Simulation summary

compound & case & functional & remark & Ga-H bond length (charge state +1) [Å] & harmonic Ga-H stretch wavenumber (charge state +1) [cm-1] & anharmonic Ga-H stretch wavenumber (charge state +1) [cm-1] & harmonic Ga-D stretch wavenumber (charge state +1) [cm-1] & anharmonic Ga-D stretch wavenumber (charge state +1) [cm-1] \\
\hline
(V_N + 2H) defect near the interface of SiO$_{2}$ on the polar surfaces of GaN & Ga-face GaN(0001)/SiO$_{2}$, interface no. 1, 1.3 Å on the GaN side & r²SCAN & one site in one model; the defect moves or rebonds away from this site; its depth differs with its charge; this method missed its lab check & 1.523 & 2127 & 2075 & 1515 & 1489 \\